Simulation summary

DFT-PBEsol gives intermetallic PdAuSnBi (space group P3m1, no. 156) a computed bandgap energy of 0.00 eV.

hybrid DFT (HSE06) gives zirconium germanide (Zr₂Ge) (space group P4/nmm, no. 129) a computed bandgap energy of 0.00 eV.

hybrid DFT (HSE06) gives a (001)-oriented film of intermetallic LaAuIn (approximately 12 Å thick, indexed in the ordered unit cell, with Ca on the outermost La sites) a computed bandgap energy of 0.00 eV.

hybrid DFT (HSE06) gives TlInAl₂Po₄ (space group I422, no. 97) a computed bandgap energy of 0.26 eV.

r²SCAN+rVV10 predicts that a two-dimensional (2D) nanosheet of Ni₂PTe₂ (space group P6₃/mmc, no. 194) (1 ML) has a computed bandgap energy of 0.00 eV.

hybrid DFT (HSE06) predicts that a (100)-oriented surface of hafnium molybdenum germanide (HfMoGe) (space group Pnma, no. 62) (slab thickness = 13.9 Å) has a computed bandgap energy of 0.00 eV.

HSE06+D3 gives MgSnAt₄ (space group C2/m, no. 12) a computed bandgap energy of 2.06 eV.

hybrid DFT (HSE06) gives K₂PbMoWO₈ (space group R3m, no. 160) a computed bandgap energy of 4.88 eV.

hybrid DFT (HSE06) predicts that strontium lead iodide (SrPb₂I₆) (space group C2/m, no. 12) has a computed bandgap energy of 3.00 eV.

hybrid DFT (HSE06) predicts that a (001)-oriented surface of intermetallic RhCo₂ (space group P4/nmm, no. 129) (slab thickness = 10.4 Å) has a computed bandgap energy of 0.00 eV.

HISS gives yttrium disilicide (space group Fddd, no. 70) a computed bandgap energy of 0.00 eV. When YSi2 (phase not stated) is measured, the band gap is 0 eV (metallic, no gap).

DFT (r2SCAN) gives a (100)-oriented surface of gallium aluminum phosphide (Ga₃Al₂P₅) (space group C2, no. 5) (slab thickness = 12.9 Å) a computed bandgap energy of 1.48 eV.